DFT results

- (100) ThBi2 surface [P4/nmm], outermost layer ThBi2, subsurface ThBi2: r²SCAN+rVV10 tensile surface stress averaged over directions 1.0 N/m
- (0001) Hf3TiN4 surface [R-3m], outermost layer a half layer of Hf, subsurface N, Hf and N: r2SCAN meta-GGA tensile surface stress averaged over directions 1.4 N/m
- VF5 [Pnma], (001) surface, ending in F over F and 2 F: r²SCAN+rVV10 tensile surface stress averaged over directions 0.2 N/m
- BaAg2SnSe4 [I222], (010) surface, ending in 2 Se over BaAg2Sn: r²SCAN+rVV10 tensile surface stress averaged over directions 0.7 N/m